Within hybrid DFT (HSE06), PuOs2Ge2 (I4/mmm) is found to have a net spin moment of 1.06 μB per atom.
Within DFT (PBEsol), Hf3CrN4 (R-3m) is found to have a net spin moment of 0.23 μB per atom.
FeCo4Ni4 (I4/mmm) was studied in DFT (r2SCAN), where its net spin moment equals 1.40 μB per atom.
ZrNi8 (I4/mmm) was studied in DFT (PBEsol), where its net spin moment equals 0.19 μB per atom.
InMnVF6 (P-31c) was studied in DFT (r2SCAN), where its net spin moment equals 0.78 μB per atom.
Within hybrid DFT (HSE06), Fe3Co3Ni (I4mm) (-1.2% (110) biaxial strain) is found to have a net spin moment of 2.19 μB per atom.
Mo2VTe4 (P-1) was studied in DFT (r2SCAN) (remark: doubtful), where its net spin moment equals 0.00 μB per atom.
CuAs2O6 (P-1) (under uniaxial strain of -1.6% in the [010] direction) was studied in CAM-B3LYP, where its net spin moment equals 0.11 μB per atom.